First-principles data

Calculations on a neutral vacant In site (VIn) (site 1 of 6) in triclinic In₆GaP₄As₃ (P1) (28-atom simulation cell) with hybrid DFT (HSE06) yield a theoretical max. energy gap near E_F of 0.396 eV and a theoretical gap between the highest occupied and lowest unoccupied levels of 0.000 eV.
With r2SCAN+D3(BJ)-ATM, we obtain for monoclinic Rb₂K₄Tl₂SeCl₇ (C2/m) (small pair separation) a theoretical max. energy gap near E_F of 3.143 eV and a theoretical gap between the highest occupied and lowest unoccupied levels of 0.558 eV.
With RS-DDH, we obtain for a neutral vacant S site (VS) in trigonal francium silver sulfide FrAg₃S₂ (P3̄m1) (36-atom simulation cell) a theoretical max. energy gap near E_F of 3.308 eV and a theoretical gap between the highest occupied and lowest unoccupied levels of 3.308 eV.
Calculations on a Se-for-O substitution (SeO) (4-fold site) in orthorhombic perovskite YGaO₃ (1 in every 24 substituted) with M06-2X yield a theoretical max. energy gap near E_F of 7.928 eV and a theoretical gap between the highest occupied and lowest unoccupied levels of 7.928 eV.